YLuTi2N2O4 in C2 by PBEsol (remark: doubtful: the cell and its end members may not have kept one structure) -> ΔE$_{mix}$ vs. I212121 YTiNO$_2$ and I212121 LuTiNO$_2$ -0.141 meV/atom